| compound | system | theory | p-orbital spin population in the atom's PAW sphere [electrons] |
|---|---|---|---|
| monoclinic hafnium oxide | substitutional Ag on the Hf site (Ag_Hf), charge +2, spin 1/2, about C1 symmetry, nucleus: O with 3 Hf at 2.06 to 2.11 Å, 2.61 Å from the atom with the most spin | HSE06 | 0.083 |